Simulation summary

| Formula | Case | Theory | Remark | Result | expt. |
|---|---|---|---|---|---|
| gas-phase ion-pair formation e⁻ + W(CO)(NH3) → W(NH3)⁻ (as loosely held pieces) + CO⁺ + e⁻ | - | r²SCAN-D4//ωB97X-D3(BJ) | not checked against measurements | thermochemical threshold Eth(0 K) 15.44 eV | - |
| rutile (TiO2) | - | DFT-LDA | this method missed its lab check | calculated electronic band gap 1.84 eV | band gap = 3.02 eV (rutile, indirect) |
| amorphous In-Ga-Zn oxide (In:Ga:Zn = 4:2:3) | Zn atom (bonded to 4 O; to 5 O without the defect; 2.33 Å from the defect) at an O vacancy holding one H (charge -1; as H on metal; the missing O was bonded to 1 In, 1 Ga and 2 Zn; nearest metals Zn at 1.6 Å, In at 2.0 Å, In at 2.2 Å, Zn at 2.3 Å and Ga at 3.0 Å) | r2SCAN meta-GGA | not checked against measurements; a learned potential made the glass; it may ionize in a larger cell; metals trap two of the electrons, and in HSE06 such forms are almost never as stable as charge +1; without the cell's charged background, about 0.2 eV higher per unit of positive charge; with the core hole its sign may differ | initial-state ΔBE(Zn 1s) vs. the Zn mean in the defect-free film 0.49 eV; defect-induced initial-state shift in the Zn 1s binding energy of the same atom 0.40 eV | - |
| Si substituting for Mo at the coincidence interface of tetragonal MoSi2(110) with N-terminated wurtzite AlN(000-1) | Γ = 1/0.71 nm⁻² (antisite atoms), 4:9 surface-cell registry, azimuthal rotation 0.1°, AlN strained -2.8% and -3.1% | DFT (PBEsol) | not checked against measurements; an idealized interface, with no sites tried inside the AlN | impurity segregation energy at the most favourable site with respect to a substitutional lattice site in bulk MoSi2 (negative = exothermic) -4.62 eV | - |